{"compound": "WO₃", "space_group": "P2₁/c", "system": "Be-for-W substitution", "method": "r2SCAN meta-GGA", "unpaired-spin count for q = +2": 0.0, "unpaired-spin count for q = +1": 1, "unpaired-spin count for q = 0": 0.0, "unpaired-spin count for q = -4": 0.0}
{"compound": "tetragonal PbTiO3", "space_group": "P4mm", "system": "Mn on Pb's site", "method": "r2SCAN meta-GGA", "unpaired-spin count for q = +1": 4, "unpaired-spin count for q = 0": 3, "Mn site-projected magnetic moment inside the PAW augmentation sphere, defect charge +1 [μ_B]": 3.63}
{"compound": "ordered AlSb₀.₁₂₅As₀.₈₇₅", "space_group": "F4̄3m", "system": "Si interstitial defect, an ordered alloy", "method": "r2SCAN meta-GGA", "remark": "the spin is unsure; a lower state may be missing", "unpaired-spin count for q = +2": 0.0, "unpaired-spin count for q = +1": 1, "unpaired-spin count for q = 0": 0.0, "Si site-projected magnetic moment inside the PAW augmentation sphere, defect charge +1 [μ_B]": 0.14}
{"compound": "ordered Ga₀.₂₅Al₀.₇₅P", "space_group": "P4̄3m", "system": "Cr-for-Ga substitution, an ordered alloy", "method": "r2SCAN meta-GGA", "unpaired-spin count for q = +1": 2, "unpaired-spin count for q = 0": 3, "unpaired-spin count for q = -1": 4, "unpaired-spin count for q = -2": 5, "Cr site-projected magnetic moment inside the PAW augmentation sphere, defect charge +1 [μ_B]": 2.28, "Cr site-projected magnetic moment inside the PAW augmentation sphere, defect charge 0 [μ_B]": 2.76}
{"compound": "orthorhombic Sb₂Se₃", "system": "Au-for-Sb substitution, on the 4c site with 6 Se neighbours at a mean 2.95 Å", "method": "r2SCAN+rVV10", "remark": "the spin is unsure", "unpaired-spin count for q = +4": 0.0, "unpaired-spin count for q = 0": 0.0, "unpaired-spin count for q = -1": 1, "unpaired-spin count for q = -2": 0.0, "Au site-projected magnetic moment inside the PAW augmentation sphere, defect charge -1 [μ_B]": 0.20}
{"compound": "rutile GeO2", "space_group": "P42/mnm", "system": "interstitial Pd", "method": "r2SCAN meta-GGA", "remark": "the spin is unsure; a lower state may be missing", "unpaired-spin count for q = +4": 0.0, "unpaired-spin count for q = +3": 1, "unpaired-spin count for q = +2": 0.0, "unpaired-spin count for q = +1": 1, "unpaired-spin count for q = 0": 0.0, "Pd site-projected magnetic moment inside the PAW augmentation sphere, defect charge +3 [μ_B]": 0.57}
{"compound": "Y₃Al₅O₁₂ garnet", "system": "Co-for-Al substitution, on the 16a site with 6 O neighbours at a mean 1.92 Å", "method": "r2SCAN meta-GGA", "unpaired-spin count for q = +1": 1, "unpaired-spin count for q = -1": 3, "unpaired-spin count for q = -2": 2, "Co site-projected magnetic moment inside the PAW augmentation sphere, defect charge +1 [μ_B]": 0.95, "Co site-projected magnetic moment inside the PAW augmentation sphere, defect charge -1 [μ_B]": 2.69, "Co site-projected magnetic moment inside the PAW augmentation sphere, defect charge -2 [μ_B]": 2.00}
{"compound": "fluorite CeO₂", "system": "Au-for-Ce substitution", "method": "r2SCAN meta-GGA", "remark": "the spin is unsure; a lower state may be missing", "unpaired-spin count for q = -2": 1, "unpaired-spin count for q = -3": 0.0, "Au site-projected magnetic moment inside the PAW augmentation sphere, defect charge -2 [μ_B]": 0.12}
{"compound": "Al₇BN₈", "space_group": "Cm", "system": "Si-for-N substitution, an ordered alloy, on the 2a site with 1 B + 3 Al neighbours at a mean 1.83 Å", "method": "r2SCAN meta-GGA", "unpaired-spin count for q = +5": 0.0, "unpaired-spin count for q = +4": 1, "unpaired-spin count for q = +3": 0.0, "unpaired-spin count for q = 0": 1, "unpaired-spin count for q = -1": 0.0, "Si site-projected magnetic moment inside the PAW augmentation sphere, defect charge +4 [μ_B]": 0.16}
{"compound": "Al2SbAs", "space_group": "P-4m2", "system": "Ge on Sb's site, an ordered alloy", "method": "r2SCAN+rVV10", "unpaired-spin count for q = 0": 1, "unpaired-spin count for q = -1": 0.0, "Ge site-projected magnetic moment inside the PAW augmentation sphere, defect charge 0 [μ_B]": 0.15}
{"compound": "luzonite-type Ga₀.₇₅Al₀.₂₅As", "system": "Cu-for-Al substitution, an ordered alloy", "method": "r2SCAN meta-GGA", "remark": "the spin is unsure", "unpaired-spin count for q = -1": 1, "unpaired-spin count for q = -2": 0.0}
{"compound": "ordered Ga₀.₇₅Al₀.₂₅P", "space_group": "P4̄3m", "system": "Cu-for-Ga substitution, an ordered alloy", "method": "r2SCAN meta-GGA", "remark": "the spin is unsure", "unpaired-spin count for q = -1": 1, "unpaired-spin count for q = -2": 0.0}